pair of bare Cu(111) and, as its reference, amorphous HfO₂ with 6.7 OH/nm², initial uptake of HfI4 with no inhibitor, under 10 Pa of precursor / transition-state theory on r²SCAN+rVV10 (no better than guessing on published processes) (remark: this method missed its lab check on sticking probabilities; first steps on ideal surfaces, not a film's selectivity; one patch of a glass that a learned potential made; this approach missed its lab check on selectivity; uptake on Cu(111) may be too high; uptake on HfO2 may be too high) / log10 of the ratio of the uptake rate on Cu(111) to that on HfO₂ at 150 °C: 0.0 / log10 of the ratio of the uptake rate on Cu(111) to that on HfO₂ at 250 °C: 0.0 / log10 of the ratio of the uptake rate on Cu(111) to that on HfO₂ at 350 °C: 0.0